[hybrid DFT (HSE06)] InAl3P2Sb2 (space group No. 35), neutral Al on the In site (Al_In), 32-atom supercell, referenced to the pure elements: E_f = -0.5 eV
[r2SCAN+SOC] keithconnite (Pd20Te7), Al atom occupying a Pd lattice site (Al_Pd) (site 1 of 4), 1/20 substitution: electronic DOS in a window of about ±0.4 eV centered on the Fermi energy = 0.415 states/eV per atom
[DFT (r2SCAN)] MgCd3Te2Se2 (space group Cmm2): conduction-band effective mass = 0.13 m_e
[DFT (PBEsol)] CaMgTaN3 (space group No. 11): formation enthalpy = -1.3 eV atom⁻¹
[DFT (r2SCAN)] Mg2YNi (space group No. 63): formation enthalpy = -0.2 eV atom⁻¹
[DFT (r2SCAN)] Ga2GeS (space group No. 122), Si atom occupying a Ge lattice site (Si_Ge), 1/8 substitution: a-axis lattice constant = 5.579 Å, cell length c = 11.31 Å, mean dopant-site bond length (CN = 4) = 2.380 Å, relative change in volume per atom = -0.379 %
[hybrid DFT (HSE06)] Pb3S2Se (space group No. 11), (010) facet, t_film = 9.0 Å: surface energy = 0.2 J/m2
[DFT (PBEsol)] Sr2La2CoTe2O12 (space group No. 148) (remark: doubtful: two programs disagree under PBEsol): volume = 13 Å^3/atom